Calculated properties

With r²SCAN+rVV10, we obtain for CsInBr3 in P-1 a single-crystal elastic constant C45 of -1.9 GPa, a single-crystal elastic constant C46 of -0.4 GPa and a single-crystal elastic constant C56 of 0.9 GPa. Calculations on ordered Sr0.5Ca0.5SiP2 in I-4 with r²SCAN yield a mean atoms-in-molecules (AIM) basin volume for Sr of 19.2 Å3, a mean atoms-in-molecules (AIM) basin volume for Ca of 15.2 Å3, a mean atoms-in-molecules (AIM) basin volume for Si of 8.9 Å3 and a mean atoms-in-molecules (AIM) basin volume for P of 31.6 Å3. With r²SCAN, we obtain for Co2GaAl in P4/mmm a shortest Co–Al bond length of 2.47 Å and a shortest Co–Ga bond length of 2.47 Å. With r²SCAN, we obtain for Y2Co2Al in Immm a plasma energy ħω_p of 3.43 eV, a root-mean-square Fermi velocity of 4.65 ×10⁵ m/s, a bulk resistivity × electron mean free path of 21.0 ×10⁻¹⁶ Ω m², a minimum plasma frequency of 2.76 eV, a maximum Drude plasma frequency of 4.43 eV and a product of resistivity and electron mean free path along the most favourable axis of 12.9 ×10⁻¹⁶ Ω m².